First-principles data

compound & space group & method & result \\
\hline
Cd2Sn2AsP3 & C2 & r2SCAN+rVV10 & elastic constant C11 104 GPa; elastic constant C12 52.4 GPa; elastic constant C13 38.1 GPa; elastic constant C22 89.2 GPa; elastic constant C23 52.0 GPa; elastic constant C33 106 GPa \\
BiAsO4 & Cmcm & r²SCAN & hole effective mass along a 0.65 m_0; m*_h,∥c 0.68 m_0; hole effective mass along b 4.0 m_0 \\
MgInNpBr6 & P-31c & r2SCAN+U & theoretical minimum direct band gap 2.78 eV; theoretical band gap in the presence of spin-orbit coupling 2.67 eV \\
Na2UTe2O10 & C2/m & HSE & theoretical minimum direct band gap 4.02 eV; theoretical band gap in the presence of spin-orbit coupling 3.92 eV; theoretical smallest direct gap including spin–orbit coupling (SOC) 3.94 eV \\